orthorhombic intermetallic Sr6NiGa in Amm2, no. 38 by r2SCAN → minimum nickel–gallium bond distance d_min 2.37 Å, minimum strontium–nickel bond distance d_min 2.96 Å, minimum strontium–gallium bond distance d_min 3.34 Å, shortest Sr–Sr distance 3.74 Å
trigonal antimony triiodide by r²SCAN + SOC → spin splitting of the valence band 0.00 meV, linear spin-splitting coefficient for holes 0.00 eV Å, conduction-electron spin splitting 0.00 meV, conduction band spin splitting parameter αc 0.00 eV Å
monoclinic Sr3Zn3Si (strontium zinc silicide) in C2/m, no. 12 by r2SCAN → electronic density of states at the Fermi level N(EF) 0.63 per eV per atom
orthorhombic intermetallic SrIrIn2 in Cmcm, no. 63 by r2SCAN → In NQCC (absolute value) 203 MHz, frequency of the uppermost In NQR line 33.7 MHz
hexagonal intermetallic YNi4Ga in P-6m2, no. 187 by r2SCAN → 4p-projected electron count per Ga site in the occupied bands 2.6, mean energy of the filled gallium 4p states measured from the Fermi level -3.56 eV
cubic K2InPuO6 (potassium indium plutonium oxide) in Fm-3m, no. 225 by r²SCAN+U → Vzz(K) 0.00 ×10²¹ V/m², Vzz(In) 0.048 ×10²¹ V/m², EFG asymmetry (In) 0.00, In NQCC (absolute value) 0.895 MHz, frequency of the uppermost In NQR line 0.149 MHz, Vzz(O) 8.18 ×10²¹ V/m²
LaYPd4In2 in P-6m2 by r2SCAN → electronic density of states at the Fermi level N(EF) 0.52 per eV per atom
C6H4F8N2P4 in P-1 by r²SCAN+rVV10 → ΔHf -1.11 eV/atom
monoclinic Cs2PaU2S6 (cesium protactinium uranium sulfide) in C2/m, no. 12 by r²SCAN+rVV10 → mean atoms-in-molecules (AIM) basin volume for Cs 37.9 Å³, mean atoms-in-molecules (AIM) basin volume for Pa 20.6 Å³, mean atoms-in-molecules (AIM) basin volume for U 21.3 Å³, mean atoms-in-molecules (AIM) basin volume for S 32.9 Å³
AuSiTe in Pnma by r²SCAN+rVV10 → reflectivity at 450 nm 36 %, reflectivity at 550 nm 36 %, reflectivity at 633 nm 42 %, reflectivity at 650 nm 43 %
Cu4SnGe in Cmcm by r2SCAN → unscreened Drude plasma frequency ħω_p 6.61 eV, lowest principal unscreened plasma frequency 5.54 eV, energy of the lowest plasmon mode 15.70 eV, LSPR quality factor −ε′/ε″ (λ = 633 nm) 1.1, solar absorptance αs (opaque) 25 %, VLT (10 nm film) 26 %
rhombohedral Cu2MgSn3S8 (copper magnesium tin sulfide) in R-3m, no. 166 by r2SCAN → ab-plane hole mass 0.93 m_e, c-axis hole effective mass 1.6 m_e
Eu2MgNpO6 in C2/m by r²SCAN+U → Drude plasma frequency 0.46 eV, root mean square (RMS) electron velocity on the Fermi surface 0.28 ×10⁵ m/s, resistivity–mean free path product (ρλ) 70.9 ×10⁻¹⁶ Ω m², smallest intraband plasma frequency 0.38 eV, max. plasma freq. 0.55 eV, best-axis ρλ 53.8 ×10⁻¹⁶ Ω m²
monoclinic VP2O7 in P21/c, no. 14 by r²SCAN+U → average Bader charge of V 2.36 e, average Bader charge of P 3.90 e, average Bader charge of O -1.45 e
monoclinic Sr6Co3FeO12 (strontium cobalt iron oxide) in C2, no. 5 by r²SCAN+U → minimum cobalt–oxygen bond distance d_min 1.87 Å, minimum iron–oxygen bond distance d_min 1.97 Å, minimum strontium–oxygen bond distance d_min 2.44 Å
Y6C2S in C2/m by r2SCAN → unscreened Drude plasma frequency ħω_p 2.38 eV, lowest principal unscreened plasma frequency 1.05 eV, energy of the lowest plasmon mode 13.11 eV, solar absorptance αs (opaque) 56 %, VLT (10 nm film) 49 %, width of the photon-energy range with hyperbolic dispersion 0.00 eV